Compound  Space group  Functional  ρλ along the c-axis [10⁻¹⁶ Ω m²]
MoTaNb2C2  P3m1  r2SCAN  15.61